DFT results

## interstitial-type H defect near the interface of an orthorhombic Hf0.5Zr0.5O2(100) layer on non-crystalline SiO2, 4.1 Å into the orthorhombic Hf0.5Zr0.5O2 from interface 2, bonded to 1 O at charge +1, bonded to 1 Hf + 2 Zr at charge -1
HSE06 hybrid DFT results
remark: one site in one model; a metastable level; the H stays a proton, with its electrons on the stack's own atoms; this method missed its lab check; includes rebonding
vertical level above valence band of orthorhombic Hf0.5Zr0.5O2 (charge 0 to -1): 5.71 eV
relaxation energy after the vertical transition (charge 0 to -1): 3.13 eV
vertical level above valence band of orthorhombic Hf0.5Zr0.5O2 (charge -1 to 0): 0.43 eV
relaxation energy after the vertical transition (charge -1 to 0): 2.15 eV
mass-weighted displacement ΔQ between the charge states (0/-1): 10.0 amu^½ Å

## an O vacancy near the interface of nitrided SiO2 on Si(001), 1.2 Å into the amorphous SiO2 from interface 1, total charge 0, reaction: Si-Si + H2 → Si-H + H-Si
r2SCAN meta-GGA results
remark: one path at one site in one model; only H's modes are counted; not checked against measurements
zero-point correction to the forward barrier (with hydrogen): 0.064 eV
zero-point correction to the forward barrier (with deuterium): 0.045 eV
zero-point correction to the reverse barrier (with hydrogen): -0.093 eV
zero-point correction to the reverse barrier (with deuterium): -0.066 eV
zero-point correction to the reaction energy (with hydrogen): 0.157 eV
zero-point correction to the reaction energy (with deuterium): 0.111 eV

## single Li atom on freestanding pristine monolayer 1H-MoSe2
r2SCAN+rVV10 results
remark: not checked against measurements
barrier to pass through the sheet from where it lands: 2.74 eV

## Si(111) with one F on each top Si atom, etch step (*Si)3Si• + CF4(g) → (*Si)3SiF + CF3(g) (the dangling bond taking F from CF4), 1.15 nm² cell
HSE06-D3(BJ)//r2SCAN+rVV10 with a ωB97M-V cluster correction results
remark: not checked against measurements
adsorption energy before reaction (negative if bound): -0.11 eV
reaction energy (from the separated reactants to the separated products): -0.10 eV
reaction energy (from the separated reactants to the adsorbed products, before desorption): -0.21 eV
desorption energy of the gaseous product: 0.11 eV

## aluminum incorporated at one Si lattice site 3.1 Å beneath the PtSi(011) surface (Si-terminated), axes b < a < c
BEEF-vdW on rescaled rev-vdW-DF2 geometries results
remark: the same calculation in rev-vdW-DF2 missed its lab check on pure metals
substitution energy (Al taken from solid Al, Si returned to solid Si): -0.90 eV
segregation energy (from the like site 5.1 Å deep, negative if this site is favored): -0.07 eV

## diamond (C), cobalt in an interstitial position
r2SCAN meta-GGA results
distance from the Co atom to its nearest neighbour, C (charge +1): 1.67 Å
distance from the Co atom to its nearest neighbour, C (charge 0): 1.67 Å
distance from the Co atom to its nearest neighbour, C (charge -1): 1.72 Å

## hydroxyl-terminated bixbyite In2O3(111) (3.4 bridging OH nm⁻²) with an additional 0.6 HF nm⁻² adsorbed, 1.78 nm² cell
rev-vdW-DF2//r2SCAN+rVV10 results
shift of the vacuum level from the unmodified surface (against the potential deep in the slab): 0.36 eV

## gaseous La(OH), name: hydroxolanthanum
ωB97M-V without VV10//ωB97X-D3(BJ) results
dipole moment: 0.31 D

## Mo(C6H6)2 adsorbed on TiN(111), with a full layer of O in the places of the next N, and H on one O in three, coverage 1.08 per nm², intact
vdW-DF2 results
remark: not checked against measurements; an idealized termination
adsorption energy (negative if bound): -0.87 eV

## amorphous oxide of Ga and Zn in the atomic ratio 1:2, Zn atom (bonded to 4 O; 2.77 Å from the defect) at interstitial H (charge -1; as H on metal; nearest metals Zn at 1.7 Å, Zn at 1.7 Å, Zn at 2.8 Å, Ga at 2.8 Å and Zn at 3.1 Å)
r2SCAN meta-GGA results
remark: not checked against measurements; a learned potential made the glass; usually not the lowest form at this charge; without the cell's charged background, about 0.2 eV higher per unit of positive charge; with the core hole its sign may differ
initial-state Zn 1s binding-energy shift (relative to its element's mean in the defect-free film): -0.24 eV
initial-state Zn 1s binding-energy shift (relative to the same atom without the defect): -0.20 eV

## amorphous mixed oxide of indium, gallium and zinc in the atomic proportions 1:3:6, hydroxyl's O at an O vacancy holding two H (charge +2)
HSE06 ΔSCF on r2SCAN geometries results
remark: a learned potential made the glass; without the cell's charged background, about 0.2 eV higher per unit of positive charge; some sites aren't minima in HSE06; some sites include a lasting rearrangement of the glass
core-level O 1s binding-energy shift (relative to its element's mean in the defect-free film, mean over 4 sites): 1.41 eV
core-level O 1s binding-energy shift (relative to its element's mean in the defect-free film, lowest of 4 sites): 1.00 eV
core-level O 1s binding-energy shift (relative to its element's mean in the defect-free film, highest of 4 sites): 1.96 eV

## amorphous mixed oxide of indium, gallium and zinc in the atomic proportions 2:1:2, O atom (bonded to 2 In and 2 Ga; to 1 In, 2 Ga and 1 Zn without the defect; 3.84 Å from the defect) at interstitial H (charge -1; as a hydroxyl; nearest metals Ga at 2.3 Å, In at 2.4 Å, In at 2.6 Å, Zn at 2.7 Å and In at 2.9 Å)
r2SCAN meta-GGA results
remark: not checked against measurements; a learned potential made the glass; metals trap two of the electrons, and in HSE06 such forms are almost never as stable as charge +1; without the cell's charged background, about 0.2 eV higher per unit of positive charge; with the core hole its sign may differ
initial-state O 1s binding-energy shift (relative to its element's mean in the defect-free film): 0.51 eV
initial-state O 1s binding-energy shift (relative to the same atom without the defect): 0.04 eV

## Al3Y intermetallic (P63/mmc), yttrium-on-aluminum antisite
PBEsol + dilute-defect thermodynamics results
remark: not checked against measurements
effective formation energy at low temperature (stoichiometric crystal): 2.50 eV

## dissociative electron attachment to gas-phase Zn(OH)2 producing Zn(OH)⁻ and OH
B2GP-PLYP-D3(BJ)//ωB97X-D3(BJ) results
remark: not checked against measurements
thermochemical threshold energy at 0 K: 2.68 eV

## SiH3(NMe2) adsorbed on a free monolayer of MoS2, with one top S in 16 missing, coverage 0.72 per nm², intact
ωB97M-V//r2SCAN+rVV10 results
remark: not checked against measurements
adsorption energy (negative if bound): -0.56 eV

## pristine monoclinic ZrO2(-111), ligand transfer O* + SO2Cl2 → O-SO2Cl* + Cl*, which hands Cl to a top Zr atom (originally bonded to 6 O), 1.33 nm² cell
r2SCAN+rVV10 results
remark: not checked against measurements
adsorption energy before reaction (negative if bound): -0.95 eV
reaction energy (from the separated reactants to the product): -3.46 eV

## pristine Ru(0001), reaction Ru(acac)2(CO)2 → C12H13O6Ru* + H* (by C-H scission; Ru(acac)2(CO)2 = bis(acetylacetonato)dicarbonylruthenium), 1.57 nm² cell
r2SCAN+rVV10 results
Bader charge of the reacting Ru atom at the transition state: 0.05 e
Bader charge of the reacting C atom at the transition state: -0.10 e
Bader charge of the reacting H atom at the transition state: -0.02 e

## sublimation Ga2(C6H12NO)2(Me)4(s) → Ga2(C6H12NO)2(Me)4(g) (C6H12NO has SMILES CC([O-])=NC(C)(C)C), molecular crystal, space group P-1, hypothetical packing copied from the Al analogue
r2SCAN+rVV10//rev-vdW-DF2 results
remark: the same calculation in rev-vdW-DF2 missed its lab check on differences between like compounds; a free molecule has an imaginary mode
static sublimation energy (no vibrations): 127.2 kJ/mol
sublimation enthalpy at 298 K: 120.1 kJ/mol

## β-Si3N4 (P63/m), boron on the silicon site, charge 0, spin 1/2, about Cs symmetry, nucleus: N with 1 B at 1.74 Å and 2 Si at 1.81 Å, with the most spin
HSE06 hybrid DFT results
isotropic ¹⁴N hyperfine coupling a: 31.6 MHz
axial ¹⁴N hyperfine coupling b (A∥ = a + 2b): 36.6 MHz
quadrupole coupling eQVzz/h of ¹⁴N: 3.35 MHz
field-gradient asymmetry η: 0.03
net spin on the atom (in its Voronoi cell): 0.741 electrons
net s spin on the atom (in its PAW sphere): 0.021 electrons

## gaseous SnH2(SiH3)⁻, singlet, anion of: dihydrido(silyl)tin
ωB97X-D3(BJ) results
Hirshfeld charge on the Sn atom: -0.30 e
Hirshfeld charge on each lone H on the central Sn: -0.17 e
Hirshfeld charge on the silyl ligand: -0.36 e

## the gas-phase dissociative ionization e⁻ + ReO2Cl → ReOCl + O⁺ + 2 e⁻
ωB97M-V//ωB97X-D3(BJ) results
remark: not checked against measurements
thermochemical threshold energy at 0 K: 20.38 eV

## gas-phase dissociation Ga(OMe)3 → Ga(OMe)2 + OCH3
ωB97M-V//ωB97X-D3(BJ) results
remark: not checked against measurements
bond dissociation energy at 0 K: 3.64 eV

## InGaZnO4 in the amorphous phase, O atom (bonded to 1 In, 1 Ga and 1 Zn; 3.45 Å from the defect) at an O vacancy (charge 0; the missing O was bonded to 2 In and 2 Zn; nearest metals In at 1.4 Å, Zn at 1.8 Å, In at 2.4 Å, Zn at 2.8 Å and In at 3.8 Å)
r2SCAN meta-GGA results
remark: not checked against measurements; a learned potential made the glass; with the core hole its sign may differ
initial-state O 1s binding-energy shift (relative to its element's mean in the defect-free film): -0.27 eV
initial-state O 1s binding-energy shift (relative to the same atom without the defect): 0.06 eV

## SiO2(101) (α-cristobalite, 4.9 NH2 nm⁻²), surface Si atom (bonded to 3 O and N; 1.9 Å below the surface's top heavy atom; one of 4 alike)
PBEsol ΔSCF on r2SCAN+rVV10 geometries results
remark: its lab check passed, but had no case like this; one of several forms of this termination; the surface is metastable, as it has a lower form
core-level Si 2p3/2 binding energy (from the vacuum level, calibrated to one measured line): 106.62 eV
core-level Si 2p3/2 binding-energy shift (relative to the substrate's own line): -0.18 eV

## the gas-phase dissociative ionization e⁻ + GaH(NMe2)2 → Ga(NMe2)2 + H⁺ + 2 e⁻
PBE0-D3(BJ)//ωB97X-D3(BJ) results
remark: not checked against measurements
thermochemical threshold energy at 0 K: 16.98 eV

## clean (110) surface of RuAl, surface Al atom (bonded to 6 Ru and 3 Al, and to 2 C and Ru of the adsorbate; 0.1 Å below the adsorbate-free surface's top heavy atom) beside intact adsorbed tricarbonyl(2,3-dimethylbutadiene)ruthenium, coverage 1.00 per nm²
r2SCAN+rVV10 results
remark: at best metastable, as a reacted form is lower
bond length Al-Ru (to the adsorbate): 2.64 Å

## Al (Fm-3m), extrinsic stacking fault on (111)
RPBE on r2SCAN geometries results
remark: not checked against measurements
fault energy: 113 mJ/m²

## the gas-phase dissociative electron attachment e⁻ + AsF2Cl → AsF2 + Cl⁻
B2GP-PLYP-D3(BJ)//ωB97X-D3(BJ) results
remark: not checked against measurements
thermochemical threshold energy at 0 K: -0.10 eV

## gaseous BFI2, name: fluorodiiodoborane
ωB97M-V//ωB97X-D3(BJ) results
remark: not checked against measurements
adiabatic ionization energy (the cation is rearranged): 9.58 eV
adiabatic electron affinity: 0.80 eV
anion vertical detachment energy: 1.97 eV

## hydroxylated monoclinic HfO2(-111), with 2.3 terminal OH and 2.3 bridging OH per nm², Mg atom (bonded to 6 C, and to 2 O of the surface) of intact adsorbed MgCp2, coverage 0.76 per nm²
HSE06 ΔSCF on r2SCAN+rVV10 geometries results
remark: its lab check passed, but had no case like this; partly dissociated, with a bond stretched by over 18%; its calibration, in a metal, may not carry over
core-level Mg 2p3/2 binding energy (from the vacuum level of the adsorbate-free surface, calibrated to one measured line): 55.46 eV

## amorphous In-Ga oxide (In:Ga = 1:5), In atom (bonded to 6 O; 3.96 Å from the defect) at an O vacancy (charge +2; the missing O was bonded to 2 In and 2 Ga; nearest metals Ga at 2.0 Å, In at 2.4 Å, In at 3.0 Å, Ga at 3.1 Å and In at 3.3 Å)
r2SCAN meta-GGA results
remark: not checked against measurements; a learned potential made the glass; includes a lasting rearrangement of the glass; without the cell's charged background, about 0.2 eV higher per unit of positive charge; with the core hole its sign may differ
initial-state In 1s binding-energy shift (relative to its element's mean in the defect-free film): -0.21 eV
initial-state In 1s binding-energy shift (relative to the same atom without the defect): 0.11 eV

## amorphous Al2O3 with 7.2 OH per nm², F atom (bonded to Si; accepting an H bond from O; one of 2 alike) of intact adsorbed SiF2, coverage 0.90 per nm²
HSE06 ΔSCF on r2SCAN+rVV10 geometries results
remark: its lab check passed, but had no case like this; one small patch, and a learned potential made the glass; the surface is metastable, as it has a lower form; a bond of the surface opens
core-level F 1s binding energy (from the vacuum level of the adsorbate-free surface, calibrated to one measured line): 690.65 eV